Calculated properties

PBE0-D3(BJ) predicts that the gas-phase reaction Rh(Me-amd)(CO)2 → Rh(CO)2 + Me-amd (Me-amd: N,N'-dimethylacetamidinate) (remark: not checked against measurements) has a ΔH_298K of reaction of 363.1 kJ/mol and a ΔS_rxn (298 K, 1 bar) of 196 J/(mol K).
ωB97M-V//PBE0-D3(BJ) gives the gas-phase reaction WO2F2 + SiH4 → WO2HF + SiH3F (remark: not checked against measurements) a ΔH_298K for the reaction of 1.7 kJ/mol, a Gibbs free energy of reaction at 298 K and 1 bar of -5 kJ/mol, a Gibbs free energy of reaction at 500 K and 1 bar of -9 kJ/mol and a Gibbs free energy of reaction at 700 K and 1 bar of -13 kJ/mol.
RPBE//PBE0-D3(BJ) gives the gas-phase reaction CH3NHCN → CH2NCN + H2 (remark: not checked against measurements) a ΔH_298K of reaction of 98.7 kJ/mol.
PBE0-D3(BJ)//ωB97X-D3(BJ) predicts that the gas-phase oxidative addition of Si₂H₆ to [Ir(acac)(cod)] to give [Ir(SiH₃)₂(acac)(cod)] (acac: acetylacetonate, cod: 1,5-cyclooctadiene) (remark: the same calculation in ωB97M-V missed its lab check on transition metals' reaction enthalpies) has a 298 K reaction enthalpy of -71.5 kJ/mol.